Simulation summary

Formula & System & Theory & Remark & Bader charge of the attacked Al [e] & Bader charge of the leaving O [e] & Bader charge of the molecule's O [e] & Bader charge of the transferred H [e] \\
\hline
amorphous-phase Al$_2$O$_3$ & reaction Al-O + CH3OH → Al-OCH3 + H-O of one molecule with one Al-O bond, pre-reaction complex at one 1.73 Å bond chosen for its low TS energy, attacked Al coordinated by 4 O, leaving O by 3 Al at 127° and 134° to that bond & r²SCAN+rVV10 & a learned potential made the glass; other bonds change too & 2.48 & -1.60 & -1.32 & 0.66 \\